## reactant complex of the gas-phase protolysis MoH2(EtCp)2 + CH3OH → MoH(CH3O)(EtCp)2 + H2, spin multiplicity 1
ωB97M-V//ωB97X-D3(BJ) results
remark: not checked against measurements
enthalpy at 298 K relative to the separated reactants: -30.8 kJ/mol

## hafnium oxide in Pca21, silicon substitutional on hafnium adjacent to a nitrogen substitutional on oxygen, charge +1, at a 3-fold site of O, C1 symmetry, local vibrational mode: the 3rd highest of 3
PBEsol at r2SCAN's lattice results
remark: its lab check passed, but had no case like this; may lie within the host's longitudinal optical band
harmonic wavenumber: 801 cm-1

## wurtzite aluminum nitride, germanium substitutional on aluminum adjacent to a carbon substitutional on nitrogen, charge -2, atom: C with 3 Al at 1.92 to 1.93 Å and 1 Ge at 1.96 Å, part of the defect
r2SCAN results
Bader charge of C (ground state): -2.56 e

## initially bare hexagonal La2O3(0001) after adsorption of 1.7 HCl per nm², cell area 1.20 nm²
r2SCAN+rVV10 results
number of broken back bonds in the cell: 0

## one Cd atom on free-standing monolayer 1H-WS2 with O in place of one S of the upper face, where it lands from above, in a periodic sheet of 81 atoms
r2SCAN+rVV10 results
highest filled level relative to the vacuum (on the atom's side): -5.47 eV
lowest empty level relative to the vacuum (on the atom's side): -4.08 eV

## I transfer from adsorbed SiFI3 to the Si/Ti-terminated C54-TiSi2(131) surface (unit cell with a < b < c) to give SiFI2* and I*
harmonic transition-state theory on r2SCAN+rVV10//rev-vdW-DF2 results
remark: the same calculation in rev-vdW-DF2 missed its lab check on barriers; it probably has a faster way to split; no saddle, as the path falls straight to the products
log10 of the backward rate constant in s⁻¹ (300 °C, per site at unit coverages): 0.6
log10 of the reaction probability per collision from the gas (300 °C): 0.0

## amorphous In-Ga-Zn oxide (In:Ga:Zn = 2:3:1), O atom (bonded to 2 In, 1 Ga and 1 Zn; 3.01 Å from the defect) at interstitial H (charge +1; as a hydroxyl; nearest metals Ga at 2.5 Å, In at 2.6 Å, In at 2.8 Å, In at 2.8 Å and In at 3.1 Å)
HSE06 on r2SCAN geometries results
remark: such values missed their lab check; a learned potential made the glass
quadrupole coupling C_Q of ¹⁷O: 3.05 MHz

## a Ga vacancy near the interface of SiO2 on the polar faces of Al0.25Ga0.75N, 1.2 Å into the Al0.25Ga0.75N from interface 2, the N face, (000-1), of Al0.25Ga0.75N against SiO2, at a site bonded to 4 N
r2SCAN results
remark: one site in one model; includes a wider rearrangement of the stack; not converged with the cell's size; the same calculation in HSE06 missed its lab check
transition level above valence band of Al0.25Ga0.75N (+2/+1): 1.35 eV

## gallium vacancy near the heterointerface of pseudomorphic In0.5Ga0.5As grown on InP(001), depth 2.3 Å in In0.5Ga0.5As from interface 1, 4 As nearest neighbours
HISS results
remark: one site in one model; a metastable level in HSE06; the defect moves or rebonds away from this site; not converged with the cell's size; the same calculation in HSE06 missed its lab check
transition level above valence band of In0.5Ga0.5As (-1/-2): 0.17 eV

## In0.5Ga0.5P(001)-2×2:H, reaction SiH4(g) + H* → SiH3* + H2(g) (exchange with a surface group; the molecule's H atom bonds to the surface group's H atom, and the rest of the molecule stays on the surface) at a surface P atom, one H adsorbed on each dimer, 1.28 nm² slab cell
r2SCAN+rVV10 results
remark: not checked against measurements; one random arrangement of the alloy
reaction energy (from the separated reactants to the separated products): -0.17 eV
reaction energy (from the separated reactants to the separated products, at the best site found): -0.33 eV
reaction energy (from the separated reactants to the adsorbed products, before desorption): -0.20 eV
desorption energy of the gaseous product: 0.03 eV

## P-stacked heterobilayer of GaSe-structured AlSe over SnS2 with the AbC AbbA stacking sequence, registry given bottom first, anions in caps, strained to a shared lattice constant a
r2SCAN+rVV10 results
remark: not checked against measurements
interlayer spacing between the facing atomic planes: 3.199 Å
electrostatic potential step (vacuum above minus below): 93.6 mV
interlayer shear mode of rigid layers: 16.6 cm-1
interlayer breathing mode of rigid layers: 29.7 cm-1
electron transfer from the lower layer to the upper: -2.80 ×10¹² cm⁻²

## Ga2O3 in non-crystalline form, reaction Ga-O + H2S → Ga-SH + H-O of one molecule with one Ga-O bond, single site chosen for a low-energy TS and product: bond length 1.79 Å, Ga under attack bound to 4 O, departing O bound to 2 Ga with a bond angle of 103°
r2SCAN+rVV10 results
remark: a learned potential made the glass
calculated gap of the cell at Γ (before the molecule comes): 2.60 eV
calculated gap of the cell at Γ (with the molecule beside it, before it reacts): 2.14 eV

## zinc-blende SiGe, germanium vacancy adjacent to a boron substitutional on germanium, atomically ordered alloy, net magnetization 1 μB/cell (q = 0), 0 μB/cell (q = -1)
r2SCAN + one-dimensional multiphonon theory with HSE06 coupling results
remark: the same atoms are lower as another defect; the spin is unsure; a lower electronic state was found; the carrier changes its orbital on the way; from an extrapolated curve; near or past the s-wave limit, so it only shows fast capture; such values missed their lab check badly, and real capture can be far faster
direct multiphonon capture cross-section at 300 K (hole capture at charge -1): 1.8e-13 cm²

## HfZrO4 in P-1, Pt on Zr's site, an ordered alloy
DD-RSH-CAM results
remark: spin-orbit coupling matters here, and is left out; less sure for a partly filled d or f shell
transition level above valence band (+1/0): 1.63 eV
transition level below conduction band (+1/0): 4.90 eV
transition level above valence band (0/-2): 3.51 eV
transition level below conduction band (0/-2): 3.02 eV
transition level above valence band (-2/-4): 5.40 eV
transition level below conduction band (-2/-4): 1.13 eV

## gaseous Hf(OMe)3(OSiMe3)⁻, doublet, anion of: trimethoxo(trimethylsiloxo)hafnium
ωB97X-D3(BJ) results
remark: the ion is at best metastable
shortest Hf-O distance (center to ligand): 1.992 Å
longest Hf-O distance (center to ligand): 2.046 Å
smallest O-Hf-O angle: 88 degrees
largest O-Hf-O angle: 171 degrees

## aqueous cleavage of the Ge-Ge bond of Ge(OH)-Ge at a corner of a ten-atom cage cut from germanium and capped with H, as on a (111) face (a cluster model of germanium) by water, associative mechanism, in pure water, 3 extra water molecules treated explicitly
PBE0-D3(BJ)/SMD//B3LYP-D4 results
remark: this method missed its lab check; ωB97M-V's barriers for Ge and SiGe are far above those from measured etch rates
Gibbs energy barrier at 25 °C (largest rise from the reactants or any minimum reached first): 136.3 kJ/mol
log10 of the Eyring rate per bond in s⁻¹ (25 °C, in pure water): -11.1

## Mo in Im-3m, randomly placed Ti atoms on Mo sites, 12.0 per 100 lattice sites
PBEsol results
root-mean-square displacement of the atoms from their lattice sites: 0.02 Å
largest principal strain against the perfect crystal at equal volume (in any cell, uncertain by up to 2 points): 0.1 %

## amorphous SiO_x (x = 1.5) in a supercell of composition Si44O66, reaction Si-O + H2 → Si-H + H-O of one molecule with one Si-O bond, lowest value found among bonds of this type
r2SCAN+rVV10 results
remark: this method missed its lab check on reaction energies; the glass is a bond-switching model
reaction energy (from the free gas and the empty glass, negative if favourable): 0.60 eV

## a-InGaZnO4 (cooling rate 270 K/ps), In atom (bonded to 5 O; to 6 O without the defect; 3.43 Å from the defect) at an O vacancy holding one H (charge -1; as H on metal; the missing O was bonded to 1 In, 1 Ga and 2 Zn; nearest metals Ga at 1.7 Å, Zn at 1.9 Å, In at 2.1 Å, Zn at 2.2 Å and Zn at 3.4 Å)
HSE06 on r2SCAN geometries results
remark: such values missed their lab check, which had only other elements; a learned potential made the glass; metals trap two of the electrons, and in HSE06 such forms are almost never as stable as charge +1
quadrupole coupling C_Q of ¹¹⁵In: -271 MHz

## SiF4/monolayer WS2, freestanding, molecularly adsorbed at 0.72 per nm²
r2SCAN+rVV10 results
deformation energy of the surface: 0.00 eV
deformation energy of the adsorbate: 0.00 eV
interaction energy of the deformed adsorbate and surface: -0.25 eV
nonlocal dispersion term of the adsorption energy: -0.18 eV
zero-point energy change on adsorption: 0.01 eV
highest harmonic wavenumber of the adsorbate: 1018 cm-1

## amorphous In-Ga-Zn-O (In:Ga:Zn = 3:1:2), O atom (bonded to 3 In and 1 Ga; 2.76 Å from the defect) at an O vacancy (charge +2; the missing O was bonded to 1 In, 1 Ga and 1 Zn; nearest metals Zn at 1.8 Å, Ga at 2.0 Å, In at 2.6 Å, In at 3.3 Å and In at 3.4 Å)
r2SCAN results
remark: such values missed their lab check; a learned potential made the glass; the structure isn't a minimum in HSE06
quadrupole coupling C_Q of ¹⁷O: 3.38 MHz
field-gradient asymmetry η: 0.47

## W in Im-3m, randomly placed Mo atoms on W sites, 6.0 per 100 lattice sites
LDA on PBEsol geometries results
density of states at the Fermi level: 0.47 states/(eV atom)

## rutile tin dioxide in P42/mnm, calcium substitutional on tin, charge +1, spin 3/2, about Cs symmetry, nucleus: Sn with 6 O at 1.99 to 2.15 Å, 2.15 Å from the atom with the most spin
r2SCAN on HSE06 geometries results
remark: the ground state is unsure
net spin on the atom (in its Voronoi cell): -0.008 electrons

## AlInP2 in P-4m2, lithium interstitial
r2SCAN results
Bader charge of the Li atom (defect charge +1): 0.86 e